Simulation summary

formula & space group & system & theory & remark & CQ(⁹¹Zr) [MHz] \\
\hline
monoclinic ZrO2 & P21/c & Y on Zr's site next to interstitial H, charge -1, spin 1/2, about C1 symmetry, nucleus: Zr with 7 O at 2.14 to 2.26 Å and 1 H at 2.35 Å, with the most spin & r²SCAN on HSE06 geometries & not checked against measurements; this charge is never the stable one; the sign means little, as η is near 1 & 8.16 \\